DFT results

reaction Mo(CH2CHCH2)Cp(CO)2* + H* → Mo(CH2CHCH2)(CO)2* + CpH* on Mo(321); rev-vdW-DF2 (remark: this method missed its lab check; an adsorbate's ring lies on the surface, and has nearly left its metal; the barrier may be far too high, as the path may not begin at the reactant's lowest pose; only an estimate, as no saddle converged); Ea relative to separately adsorbed reactants 1.22 eV
reaction Ru(CH3)Cp(CO)2* + O* → Ru(cyclo[CCHCHCHCH])(CH3)(CO)2* + OH* on Ru(0001) precovered with 10.1 O per nm², lateral cell area: 1.59 nm²; rev-vdW-DF2 (remark: this method missed its lab check on clean surfaces' barriers); Ea relative to separately adsorbed reactants 1.34 eV
surface reaction Zr(CH3)Br3* + H* → ZrBr3* + CH4* on D0₂₃-structured ZrAl3(110) terminated by Al; rev-vdW-DF2 (remark: this method missed its lab check); Ea relative to separately adsorbed reactants 0.98 eV
surface reaction CHCHCHCHCCH2C(ads) + O(ads) → CHCCHCHCCH2C(ads) + OH(ads) on Ir(100); RPBE//rev-vdW-DF2; Ea relative to separately adsorbed reactants 1.37 eV
the reaction cyclo[CCH2CH2CHCHCH2CHCH]* + O* → cyclo[CCH2CH2CHCCH2CHCH]* + OH* on Rh(100); rev-vdW-DF2 (remark: this method missed its lab check); Ea relative to separately adsorbed reactants 1.18 eV
reaction Ti(N(CH3)2)2Cl2* + H* → Ti(N(CH3)2)2Cl* + HCl* on Si/Ti-terminated C54-TiSi2(131) (axes a < b < c); r²SCAN+rVV10//rev-vdW-DF2 (remark: the same calculation in rev-vdW-DF2 missed its lab check; a reactant or product has no intact minimum); Ea relative to separately adsorbed reactants 1.68 eV